{"compound": "Pca2_1 Hf0.5Zr0.5O2 (010) slab in vacuum (6 cation layers)", "system": "pristine surfaces, applied biaxial strain +3%, c-axis polarization, Hf and Zr occupying alternate cation planes", "method": "HSE06 on r2SCAN+rVV10 geometries", "remark": "not checked against measurements; the k-mesh can miss a band edge", "electron affinity (from the bulk band edge, mean of both faces) [eV]": 3.10}
{"compound": "a free-standing (010) film of 8 cation layers cut from polar orthorhombic (Pca21) HfO2", "system": "polar axis c, bare", "method": "one-shot HSE06 on r2SCAN+rVV10 orbitals and geometries", "remark": "not checked against measurements; the k-mesh can miss a band edge", "electron affinity (from the bulk band edge, mean of both faces) [eV]": 2.30}
{"compound": "free-standing ZrO2 slab (parent phase: monoclinic P21/c, orientation: (-111), cation layers: 2)", "system": "per face and per 44 Å² cell: 4 O exchanged, each for 2 F", "method": "one-shot HSE06 on r2SCAN+rVV10 orbitals and geometries", "remark": "not checked against measurements; it may have no barrier to the lower form; only metastable; the k-mesh can miss a band edge", "electron affinity (from the bulk band edge, face with the higher vacuum level) [eV]": 5.20, "electron affinity (from the bulk band edge, face with the lower vacuum level) [eV]": 5.14}